First-principles data

## BiGaS3 (Pcca)
r2SCAN+rVV10 results
ΔEf: -0.54 eV atom⁻¹

## CaPd2Si2 (I4/mmm)
DFT (r2SCAN) results
ΔEf: -0.81 eV atom⁻¹

## NbWC (P3m1)
DFT (r2SCAN) results
ΔEf: -0.32 eV atom⁻¹

## Ta6CN (P-31c)
DFT (r2SCAN) results
ΔEf: -0.55 eV atom⁻¹

## Y4Th3OsGe2Si10 (Pm)
DFT (r2SCAN) results
ΔEf: -0.70 eV atom⁻¹

## In2TiO5 (Cmcm)
hybrid DFT (HSE06) results
ΔEf: -2.17 eV atom⁻¹

## Cd (Fm-3m)
DFT (r2SCAN) results
ΔEf: 0.03 eV atom⁻¹
measured: Cd (α): formation enthalpy = -0.14 kcal/mol, or -0.00607 eV/atom

## Ag4Al5PS8 (I-4m2), no spin
r2SCAN+rVV10 results
ΔEf: -0.86 eV atom⁻¹

## Nb5MoC6 (Cmcm)
DFT (LDA) results
ΔEf: -0.54 eV atom⁻¹

## LaMo2SbO9 (C2/c)
DFT (r2SCAN) results
ΔEf: -2.39 eV atom⁻¹

## SrHf2N3 (P-3m1)
r2SCAN+rVV10 results
ΔEf: -1.81 eV atom⁻¹

## LaMg2Pt3 (P6/mmm)
DFT (r2SCAN) results
ΔEf: -0.91 eV atom⁻¹

## Na2Si4O9 (P-1)
r2SCAN+rVV10 results
ΔEf: -2.84 eV atom⁻¹

## V5N6 (P6_3/mcm)
DFT (r2SCAN) results
ΔEf: -1.17 eV atom⁻¹

## SrZr2N3 (P63/mmc)
DFT (r2SCAN) results
ΔEf: -1.59 eV atom⁻¹

## Sr6Ge2V3O16 (I4/mmm)
DFT (r2SCAN) results
ΔEf: -2.83 eV atom⁻¹

## YGeTe (P-3m1)
r2SCAN+rVV10 results
ΔEf: -0.97 eV atom⁻¹

## Ba3PbBi4O12 (R-3)
DFT (r2SCAN) results
ΔEf: -1.77 eV atom⁻¹

## Lu2WO6 (P4_2/mnm)
r2SCANh results
ΔEf: -3.21 eV atom⁻¹

## Ba12Ni2Bi5Te (Pm)
r2SCAN+rVV10 results
ΔEf: -0.90 eV atom⁻¹

## Ta8Nb8InSe6S (Pmm2)
r2SCAN+rVV10 results
ΔEf: -0.56 eV atom⁻¹

## NaHf8Cu4Si8P4Te2Se2Cl (I4/mmm)
r2SCAN+rVV10 results
ΔEf: -0.90 eV atom⁻¹

## CsRbHf4Zr4N10 (Pm)
DFT (r2SCAN) results
ΔEf: -1.68 eV atom⁻¹

## CuSb6O8(SO4)2 (P-1)
r2SCAN+U+rVV10 results
ΔEf: -1.47 eV atom⁻¹

## Ba24N7HF24 (Cm)
r2SCANh results
ΔEf: -2.87 eV atom⁻¹

## Ni8Cu3Ga4Sn2Ge2 (R-3m)
DFT (r2SCAN) results
ΔEf: -0.23 eV atom⁻¹

## Cu4GeO6 (C2)
r2SCAN+U+rVV10 results
ΔEf: -1.04 eV atom⁻¹

## Cd3WN4 (Pmn21)
hybrid DFT (HSE06) results
ΔEf: 0.04 eV atom⁻¹

## Ca3Mg5F16 (C2/c)
r2SCAN+rVV10 results
ΔEf: -4.01 eV atom⁻¹

## TaN (Amm2)
DFT (r2SCAN) results
ΔEf: -1.33 eV atom⁻¹
measured: TaN (phase not stated): formation enthalpy = -58.2 kcal/mol (298 K)

## ZnWN2 (P6_3mc)
DFT (r2SCAN) results
ΔEf: -0.42 eV atom⁻¹

## V3Mo2B12 (P6/mmm)
DFT (r2SCAN) results
ΔEf: -0.49 eV atom⁻¹